Compound	System	Functional	Remark	Result
indium gallium oxide (amorphous, 3 In per 1 Ga)	O atom (bonded to 4 In; 3.94 Å from the defect) at interstitial H (charge -1; as H on metal; nearest metals In at 1.7 Å, In at 2.0 Å, In at 3.0 Å, In at 3.3 Å and In at 3.4 Å)	HSE06 on r2SCAN geometries	such values missed their lab check; a learned potential made the glass; usually not the lowest form at this charge	¹⁷O quadrupolar coupling constant C_Q 2.61 MHz
gallium zinc oxide (amorphous, 1 Ga per 1 Zn)	O atom (bonded to 3 Ga; 2.49 Å from the defect) at an O vacancy with one H 2.4 Å away (charge -1; as H on metal; the missing O was bonded to 1 Ga and 2 Zn; the metals nearest to the vacant site are Ga at 1.4 Å, Zn at 1.6 Å, Zn at 1.7 Å, Ga at 3.3 Å and Ga at 3.4 Å)	r2SCAN	such values missed their lab check; a learned potential made the glass; metals trap two of the electrons	¹⁷O quadrupolar coupling constant C_Q 5.50 MHz; electric field gradient asymmetry parameter 0.16
amorphous In-Ga oxide (In:Ga = 2:1)	O atom (bonded to 3 In; 3.38 Å from the defect) at interstitial H (charge -1; as a hydroxyl; nearest metals Ga at 2.3 Å, In at 2.4 Å, In at 2.5 Å, In at 2.7 Å and In at 2.8 Å)	r2SCAN	such values missed their lab check; a learned potential made the glass; it may ionize in a larger cell; metals trap two of the electrons, and in HSE06 such forms are almost never as stable as charge +1	¹⁷O quadrupolar coupling constant C_Q -3.73 MHz; electric field gradient asymmetry parameter 0.83
indium gallium oxide (amorphous, 1 In per 5 Ga)	O atom (bonded to 3 Ga; 3.01 Å from the defect) at an O vacancy (charge 0; the missing O was bonded to 3 Ga; nearest metals Ga at 1.7 Å, Ga at 2.2 Å, Ga at 2.2 Å, Ga at 3.4 Å and Ga at 3.5 Å)	LAK on r2SCAN geometries	such values missed their lab check; a learned potential made the glass; includes a lasting rearrangement of the glass	¹⁷O quadrupolar coupling constant C_Q 4.31 MHz
indium zinc oxide (amorphous, 1 In per 3 Zn)	O atom (bonded to 3 In and 1 Zn at 2.08 to 2.35 Å), pristine structure from quench run 5	r2SCAN	such values missed their lab check; a learned potential made the glass	¹⁷O quadrupolar coupling constant C_Q 2.10 MHz; electric field gradient asymmetry parameter 0.75
non-crystalline In–Ga–Zn oxide with [In]:[Ga]:[Zn] = 3:1:1	O atom (bonded to 3 In and 1 Ga at 1.86 to 2.32 Å), pristine structure from quench run 8	HSE06 on r2SCAN geometries	such values missed their lab check; a learned potential made the glass	¹⁷O quadrupolar coupling constant C_Q -3.07 MHz
indium zinc oxide (amorphous, 1 In per 5 Zn)	O atom (bonded to 2 In and 2 Zn at 1.88 to 2.30 Å), pristine structure from quench run 3	HSE06 on r2SCAN geometries	such values missed their lab check; a learned potential made the glass	¹⁷O quadrupolar coupling constant C_Q -2.23 MHz
non-crystalline In–Ga–Zn oxide with [In]:[Ga]:[Zn] = 10:1:1	O atom (neighbours In at 2.07 Å (which has 4 O), In at 2.14 Å (5 O), In at 2.17 Å (5 O); 2.42 Å from the defect) at an O vacancy (charge 0; the missing O was bonded to 4 In; nearest metals In at 1.8 Å, In at 2.0 Å, In at 2.4 Å, In at 2.7 Å and In at 3.9 Å)	HSE06 on r2SCAN geometries	such values missed their lab check; a learned potential made the glass	¹⁷O quadrupolar coupling constant C_Q 6.26 MHz; electric field gradient asymmetry parameter 0.59
indium zinc oxide (amorphous, 5 In per 1 Zn)	O atom (bonded to 4 In; 3.15 Å from the defect) (the higher in coupling of 2 such) at an O vacancy (charge 0; the missing O was bonded to 3 In and 1 Zn; nearest metals In at 2.1 Å, Zn at 2.1 Å, In at 2.1 Å, In at 2.4 Å and In at 3.8 Å)	HSE06 on r2SCAN geometries	such values missed their lab check; a learned potential made the glass; it may ionize in a larger cell	¹⁷O quadrupolar coupling constant C_Q 1.72 MHz
amorphous In-Ga-Zn oxide (In:Ga:Zn = 3:2:1)	O atom (bonded to 1 In and 2 Ga; 1.68 Å from the defect) at an O vacancy holding two H (charge +2; as one H on metal and a hydroxyl; the missing O was bonded to 3 In and 1 Ga; nearest metals In at 2.1 Å, In at 2.2 Å, Ga at 2.4 Å, In at 2.4 Å and Ga at 3.7 Å)	r2SCAN	such values missed their lab check; a learned potential made the glass	¹⁷O quadrupolar coupling constant C_Q -3.65 MHz; electric field gradient asymmetry parameter 0.86
non-crystalline In–Ga–Zn oxide with [In]:[Ga]:[Zn] = 2:3:1	O atom (bonded to 1 In and 2 Ga; 3.67 Å from the defect) at an O vacancy (charge 0; the missing O was bonded to 2 In and 2 Ga; nearest metals In at 1.9 Å, Ga at 1.9 Å, Ga at 2.4 Å, In at 2.4 Å and In at 3.6 Å)	LAK on r2SCAN geometries	such values missed their lab check; a learned potential made the glass	¹⁷O quadrupolar coupling constant C_Q 5.24 MHz
indium zinc oxide (amorphous, 1 In per 2 Zn)	O atom (bonded to 4 Zn; 2.93 Å from the defect) at an O vacancy holding one H (charge +1; as H on metal; the missing O was bonded to 2 In and 2 Zn; nearest metals Zn at 1.9 Å, In at 2.3 Å, Zn at 2.6 Å, In at 2.7 Å and Zn at 3.1 Å)	HSE06 on r2SCAN geometries	such values missed their lab check; a learned potential made the glass	¹⁷O quadrupolar coupling constant C_Q -3.75 MHz
amorphous Ga-Zn oxide (Ga:Zn = 1:5)	O atom (bonded to 4 Zn; 3.58 Å from the defect) at an O vacancy holding one H (charge +1; as H on metal; the missing O was bonded to 2 Ga and 1 Zn; nearest metals Ga at 1.9 Å, Ga at 2.0 Å, Zn at 2.6 Å, Zn at 3.0 Å and Zn at 3.4 Å)	r2SCAN	such values missed their lab check; a learned potential made the glass	¹⁷O quadrupolar coupling constant C_Q -1.56 MHz; electric field gradient asymmetry parameter 0.44
gallium zinc oxide (amorphous, 1 Ga per 2 Zn)	O atom (bonded to 1 Ga and 3 Zn; 3.76 Å from the defect) at interstitial H (charge -1; as a hydroxyl; nearest metals Zn at 2.2 Å, Zn at 2.4 Å, Zn at 2.4 Å, Zn at 2.5 Å and Zn at 2.6 Å)	HSE06 on r2SCAN geometries	such values missed their lab check; a learned potential made the glass; metals trap two of the electrons, and in HSE06 such forms are almost never as stable as charge +1; includes a lasting rearrangement of the glass	¹⁷O quadrupolar coupling constant C_Q 2.69 MHz
indium zinc oxide (amorphous, 2 In per 1 Zn)	O atom (bonded to 2 In and 2 Zn; 3.35 Å from the defect) at an O vacancy (charge +2; the missing O was bonded to 3 In and 1 Zn; nearest metals In at 2.0 Å, Zn at 2.4 Å, In at 2.5 Å, In at 2.6 Å and Zn at 3.2 Å)	HSE06 on r2SCAN geometries	such values missed their lab check; a learned potential made the glass	¹⁷O quadrupolar coupling constant C_Q 2.67 MHz
amorphous In-Ga-Zn oxide (In:Ga:Zn = 1:4:1)	O atom (bonded to 1 In and 2 Ga; to 2 Ga and 1 Zn without the defect; 2.50 Å from the defect) at an O vacancy holding one H (charge +1; as H on metal; the missing O was bonded to 1 In and 2 Ga; nearest metals Ga at 2.0 Å, In at 2.1 Å, Ga at 2.2 Å, Ga at 3.1 Å and In at 3.6 Å)	r2SCAN	such values missed their lab check; a learned potential made the glass	¹⁷O quadrupolar coupling constant C_Q -4.26 MHz; electric field gradient asymmetry parameter 0.86